DFT results

gaseous Sn(SH)2⁻ (doublet, anion of: bis(sulfanyl)tin) was studied in ωB97X-D3(BJ), where its centre-to-ligand Sn–S distance equals 2.529 angstrom and its ∠S–Sn–S equals 94 deg.
gaseous Sn(SH) (name: (sulfanyl)tin) was studied in ωB97X-D3(BJ), where its Sn–S distance equals 2.393 angstrom.